Calculated properties

bare Ru(0001), surface Ru atom (bonded to H and 9 Ru, and to C of the adsorbate; level with the adsorbate-free surface's top heavy atom) beside intact adsorbed CpH, coverage 0.99 per nm² by PBEsol ΔSCF on r2SCAN+rVV10 geometries (remark: its lab check passed, but had no case like this) -> Ru 3d5/2 binding energy (referenced to the Fermi level, calibrated to one measured line) 279.75 eV, Ru 3d5/2 BE shift from the substrate signal -0.25 eV